Simulation summary

With PBEsol ΔSCF on r²SCAN+rVV10 geometries, we obtain for an S atom (bonded to H and C, and to 2 Ta of the surface) of intact adsorbed EtSH on adsorbate-free Ta(110) (coverage 0.81 per nm²) (remark: not checked against measurements; at best metastable, as a reacted form is lower) a core-level S 2p3/2 binding-energy shift (relative to S bonded to H and C in gaseous EtSH, after adding the adsorbate-free surface's work function) of -0.55 eV.